ZrNi4Sb in F-43m by r2SCAN meta-GGA → elastic constant (C11) 232 GPa, elastic constant (C12) 151 GPa, elastic constant (C44) 76.6 GPa
Zn3In2O6 in P1 by r2SCAN meta-GGA → elastic constant (C44) 46.3 GPa, elastic constant (C55) 44.7 GPa, elastic constant (C66) 45.1 GPa, elastic constant (C14) -0.1 GPa, elastic constant (C15) 5.6 GPa, elastic constant (C16) 0.1 GPa
CuGa4Al in I4/mcm by r2SCAN meta-GGA → elastic constant (C11) 136 GPa, elastic constant (C12) 41.8 GPa, elastic constant (C13) 55.0 GPa, elastic constant (C33) 157 GPa, elastic constant (C44) 26.7 GPa, elastic constant (C66) 31.8 GPa
C2H7GdO8S in P-1 by r2SCAN+rVV10 → elastic constant (C11) 123 GPa, elastic constant (C12) 25.5 GPa, elastic constant (C13) 42.7 GPa, elastic constant (C22) 107 GPa, elastic constant (C23) 28.7 GPa, elastic constant (C33) 70.3 GPa